Computed values

Al4FeGd (space group P21/m, monoclinic) | r2SCAN meta-GGA | net spin moment 0.0 Bohr magnetons per atom
SbHPOCl3F6 (space group Pnma, orthorhombic) | r²SCAN+rVV10 | net spin moment 0.0 Bohr magnetons per atom
YTiSbO6 (space group P312) | r2SCAN meta-GGA | net spin moment 0.0 Bohr magnetons per atom
TiTa4 (space group R-3m) | r2SCAN meta-GGA (remark: the magnetic order is undecided) | net spin moment 0.1 Bohr magnetons per atom
MoTiB (space group Cmcm, orthorhombic) | r2SCAN meta-GGA | net spin moment 0.0 Bohr magnetons per atom
BeLiAs (space group P4/nmm, tetragonal) | r²SCAN+rVV10 | net spin moment 0.0 Bohr magnetons per atom
PtSi3P2 (space group P1, triclinic) | r2SCAN meta-GGA | net spin moment 0.0 Bohr magnetons per atom
SrLaMgRuO6 (space group Pc) | r2SCAN meta-GGA | net spin moment 0.0 Bohr magnetons per atom
antiperovskite MgCo3C (space group Pm-3m) | r2SCAN meta-GGA | net spin moment 0.0 Bohr magnetons per atom
C2/c FeSiO3 clinopyroxene | HSE06 hybrid DFT | net spin moment 0.0 Bohr magnetons per atom
SnGa2CdAs4 (space group I-4, tetragonal) | r2SCAN meta-GGA | net spin moment 0.0 Bohr magnetons per atom
Ga4GeSb2Se (space group I-42m, tetragonal) | r2SCAN meta-GGA | net spin moment 0.0 Bohr magnetons per atom
Cu2HgSiTeS3 (space group Cm) | r2SCAN meta-GGA | net spin moment 0.0 Bohr magnetons per atom
wurtz-stannite CdLi2SiS4 | HSE06 hybrid DFT | net spin moment 0.0 Bohr magnetons per atom
La3Ni4Si4 (space group Immm) | r2SCAN meta-GGA | net spin moment 0.0 Bohr magnetons per atom
GaZn2CuS4 (space group I-42m, tetragonal) | r2SCAN meta-GGA | net spin moment 0.0 Bohr magnetons per atom
VTaC (space group P3m1, trigonal) | DFT (PBEsol) | net spin moment 0.0 Bohr magnetons per atom
NiZr2Ge (space group P21/m, monoclinic) | r2SCAN meta-GGA | net spin moment 0.0 Bohr magnetons per atom
CoBaRbH6 (space group F-43m, cubic) | r2SCAN meta-GGA | net spin moment 0.0 Bohr magnetons per atom
Ca2SbH (space group Cmcm, orthorhombic) | r2SCAN meta-GGA | net spin moment 0.0 Bohr magnetons per atom
MgInCl3 (space group P63/mmc) | r²SCAN+rVV10 | net spin moment 0.0 Bohr magnetons per atom
Mg2V2O7 (space group C2/c) | r2SCAN meta-GGA | net spin moment 0.0 Bohr magnetons per atom
beta-K3AlF6 (space group I4/m) | r2SCAN meta-GGA | net spin moment 0.0 Bohr magnetons per atom
Tl2ZrSe3 (space group P21/m) | r2SCAN meta-GGA | net spin moment 0.0 Bohr magnetons per atom